Al(111), film 13.8 angstroms in thickness; RPBE+D3; DOS within ~0.2 eV of EF: 0.442 states/eV per atom
AuAg₃, (111) surface slab, ~7 Å thick; PBE+D3(BJ); DOS within ~0.2 eV of EF: 0.484 states/eV per atom
Nb(111), film 5.6 angstroms in thickness; rev-vdW-DF2; DOS within ~0.2 eV of EF: 0.796 states/eV per atom
CuNi₂(112̄0) (P3̄m1), film 3.8 angstroms in thickness; LDA; DOS within ~0.2 eV of EF: 1.682 states/eV per atom; spin polarization around the Fermi energy: -75.07 %; largest local spin magnetic moment μ_spin: 0.709 Bohr magnetons
PdNiGeSi (Pmn21), (100) surface, 3.5 Å film; PBE; DOS within ~0.2 eV of EF: 0.513 states/eV per atom
Zr2AlN (P63/mmc), (10-10) surface, 5.6 Å film; PBEsol; DOS within ~0.2 eV of EF: 0.756 states/eV per atom
Sn₄Cu, (110) surface slab, ≈8 Å thick, Sn → Au substitution at the outermost Sn sites; PBEsol (remark: doubtful); DOS within ~0.2 eV of EF: 0.433 states/eV per atom
Ag₃Ge (P6̄m2); PBE; DOS within ~0.2 eV of EF: 0.272 states/eV per atom
PdPtFe₂(110) (P4/mmm), film 3.8 angstroms in thickness; PBE; DOS within ~0.2 eV of EF: 1.051 states/eV per atom; spin polarization around the Fermi energy: -64.97 %; largest local spin magnetic moment μ_spin: 3.092 Bohr magnetons
Fe₂MoTi(110) (P4/mmm), film 6.3 angstroms in thickness; PBE; DOS within ~0.2 eV of EF: 0.908 states/eV per atom; spin polarization around the Fermi energy: 8.98 %; largest local spin magnetic moment μ_spin: 1.247 Bohr magnetons
Ti (Fm-3m); optB88-vdW; DOS within ~0.2 eV of EF: 1.674 states/eV per atom; mean magnitude of the group velocity on the Fermi surface: 3.581 10⁵ m/s
Sn₂AuPt (P3̄m1); PBE; DOS within ~0.2 eV of EF: 0.470 states/eV per atom; mean magnitude of the group velocity on the Fermi surface: 7.280 10⁵ m/s
LaMn2Si2 (I4/mmm), (101) surface, 3.7 Å film; PBE; DOS within ~0.2 eV of EF: 0.836 states/eV per atom; spin polarization around the Fermi energy: 2.02 %; largest local spin magnetic moment μ_spin: 3.023 Bohr magnetons
Al₃Ga (P2₁/m); PBE; DOS within ~0.2 eV of EF: 0.394 states/eV per atom
FeCo, (010) surface slab, approximately 12 Å thick, {110} in cubic notation, with tungsten replacing the outermost iron; WC; DOS within ~0.2 eV of EF: 1.210 states/eV per atom; spin polarization around the Fermi energy: -40.15 %; largest local spin magnetic moment μ_spin: 2.545 Bohr magnetons
h-ZrRuP (P-62m), (10-10) surface, 22.2 Å film; PBEsol; DOS within ~0.2 eV of EF: 0.644 states/eV per atom
MoW₂Si₆(100) (C2/m), film 17.6 angstroms in thickness; rev-vdW-DF2; DOS within ~0.2 eV of EF: 0.233 states/eV per atom
WMo (Imma); PBE; DOS within ~0.2 eV of EF: 0.524 states/eV per atom
PtTe(112̄0) (R3̄m), film 7.9 angstroms in thickness; LDA; DOS within ~0.2 eV of EF: 0.498 states/eV per atom
Ni₂KSe₂ (I4/mmm); LDA; DOS within ~0.2 eV of EF: 1.127 states/eV per atom
alpha-MnS(001) (Fm3̄m), film 20.4 angstroms in thickness; revPBE (remark: not the ground state); DOS within ~0.2 eV of EF: 0.446 states/eV per atom; spin polarization around the Fermi energy: 0.41 %; largest local spin magnetic moment μ_spin: 4.209 Bohr magnetons
MoGeSi (Cmmm); optB88-vdW; DOS within ~0.2 eV of EF: 0.153 states/eV per atom
PdPtSi₂ (Pmn2₁); PBEsol; DOS within ~0.2 eV of EF: 0.228 states/eV per atom
TaBaS₃ (P6₃/mmc); PBE; DOS within ~0.2 eV of EF: 0.287 states/eV per atom